Simulation summary

| Crystal | Space group | System | Functional | Remark | Step formation energy per length (extrapolated to an isolated step from terraces 5.9 to 13.7 Å wide) [meV/Å] |
|---|---|---|---|---|---|
| Pt | No. 225 | surface step with line direction [010] on the (100) plane, no reconstruction, monolayer-high | RPBE on rescaled PBEsol geometries | the same calculation in r2SCAN+rVV10 missed its lab check | 28.9 |